Task: estimate the HSE result for Ca₃SeSi₂C in #65 (remark: doubtful: the cell and its end members may not have kept one structure).
Answer: energy of mixing from Ca3SeC3 and Ca3SeSi3 in the Cmmm structure 25.73 meV/atom